Computed values

| formula | symmetry | system | functional | surface energy [J/m²] |
|---|---|---|---|---|
| NaLiZn3O4 | Cm, No. 8 | (0 1 0) surface | r²SCAN | 1.01 |
| Co9Si4B2 | I-42m, No. 121 | (1 0 1) surface | r²SCAN | 2.41 |